Computed values

AuInSn<sub>2</sub> (space group Cmcm, orthorhombic); DFT (r2SCAN); nearest neighbours (Au–In): 2.81 Å; nearest neighbours (Au–Sn): 2.84 Å
MnNiIrGa (space group I-4m2, tetragonal); DFT (r2SCAN); nearest neighbours (Mn–Ir): 2.59 Å; nearest neighbours (Mn–Ni): 2.59 Å; nearest neighbours (Ni–Ga): 2.59 Å